DFT results

[HSE06] Ba3FeNb2O9 (space group P-3m1): calculated least direct gap = 1.47 eV
[r²SCAN+rVV10] BaB2S4 (space group Cc): calculated band gap = 2.94 eV
[r²SCAN+U] Sr3MoO6 (space group R-3): shear modulus = 38 GPa, Young's modulus = 101 GPa
[r²SCAN+U+rVV10] vanadium dioxide(B) (space group C2/m), (010) face: surface energy = 0.99 J/m2
[learned potential, on a structure that it relaxed and DFT didn't] MnCu3 (space group Pm-3m), (111) surface, slab: large: adsorption energy of F by a learned potential, on a structure that it relaxed and DFT didn't = -0.64 eV
[r²SCAN] SrMg4Ag (space group Cmcm): net moment = 0.00 μB/atom
[r²SCAN] Ra3GeO5 (space group I4/mcm): density-of-states mass of the electrons = 0.31 mₑ, density-of-states mass of the holes = 6.77 mₑ, electrons' least distance to the next band, among the states near their edge = 1.30 eV, electron mass in the lightest direction = 0.29 mₑ, electron mass in the heaviest direction = 0.33 mₑ, distance from the electrons' edge to the other spin's = 0.00 eV
[r²SCAN] ordered Hf0.5Ti0.5N (space group P4/mmm), Si at infinite dilution: heat of solution of Si on N's site = 2.78 eV, heat of solution of Si on N's site at saturation = 3.58 eV, change of volume by one atom of Si on N's site = 12.5 Å³
[HSE06] Ba2ZnSb2 (space group Ibam): calculated least direct gap = 1.02 eV, calculated band gap with spin-orbit coupling = 0.59 eV
[DD-RSH-CAM with spin-orbit coupling] KSb2Se4 (space group P-1): calculated excess of the least direct gap over the band gap by DD-RSH-CAM = 0.39 eV
[r²SCAN] Ca23PtHf4O32 (space group Cmmm): bulk modulus = 110 GPa
[r²SCAN] (001)-oriented Nb2S3 surface (space group P2_1/m), slab: large: adsorption energy of O by r2SCAN = -0.96 eV